formula  functional  energy change from the start [eV]
Si: the Si(001) surface with 1 B, 1 Cl and 2 H added, structure e7a2f8  r2SCAN  -0.37